Calculated properties

Crystal	Space group	Case	Theory	Remark	Result
AuBaCu	P-6m2	-	LDA (VWN)	-	D(E) averaged from about 0.2 eV below to about 0.2 eV above EF 0.394 states/eV per atom; mean magnitude of the group velocity on the Fermi surface 5.669 10⁵ m/s
CdK2O4Si	I-4	-	DFT (PBEsol)	-	elastic stiffness constant C33 48.24 GPa; elastic stiffness constant C44 28.74 GPa; Poisson's ratio (Hill) 0.354; longitudinal sound velocity vl (polycrystalline) 4.601 km s⁻¹; S-wave velocity of the polycrystalline material 2.185 km s⁻¹; ΘD (elastic) 292.2 K
As3BIn3Sb	R3m	-	DFT (r2SCAN)	-	softest optical mode frequency at q = 0 (negative if unstable) 36.06 1/cm
HfInIrRh	I-4m2	-	HSE12s	-	D(E) averaged from about 0.2 eV below to about 0.2 eV above EF 0.195 states/eV per atom; mean magnitude of the group velocity on the Fermi surface 9.479 10⁵ m/s
PtAuAl2	Fm-3m	on the lattice of PtPdAl2	TM	-	D(E) averaged from about 0.2 eV below to about 0.2 eV above EF 0.219 states/eV per atom; mean magnitude of the group velocity on the Fermi surface 11.98 10⁵ m/s
BeHSbSr	P3m1	-	r2SCAN+D4	-	mean atomic volume 19.0 A^3/atom
AsBi2Ga4Sb	I-4	-	PBEsol+D3	doubtful: it includes the strain energy of another functional's geometry	ΔHf -0.07 eV per atom
CuOTi2Zr	I4/mcm	-	SevenNet-l3i5 (machine-learned potential)	-	Hill-averaged shear modulus GH 44.19 GPa; aggregate Young's modulus Y (VRH) 120.6 GPa; elastic stiffness constant C11 233.1 GPa; elastic stiffness constant C12 107.9 GPa; elastic stiffness constant C13 111.7 GPa; elastic stiffness constant C33 206.2 GPa
V4InSnC2	P-6m2	-	PET-MAD-S 1.6 (machine-learned potential)	-	B0 141 GPa
Ni4PdW	F-43m	-	DFT (PBEsol)	-	ΔHf -0.10 eV per atom
PtAg8	I4/mmm	-	MACE-MPA-0 (machine-learned potential)	-	Hill-averaged shear modulus GH 30.98 GPa; aggregate Young's modulus Y (VRH) 83.78 GPa; elastic stiffness constant C11 149.6 GPa; elastic stiffness constant C12 53.32 GPa; elastic stiffness constant C13 81.68 GPa; elastic stiffness constant C33 118.5 GPa
Mg6O8Zr	Fm-3m	-	PET-OMAD-S+D3(BJ) (machine-learned potential)	-	longitudinal sound velocity vl (polycrystalline) 8.216 km s⁻¹; S-wave velocity of the polycrystalline material 4.983 km s⁻¹; ΘD (elastic) 754.5 K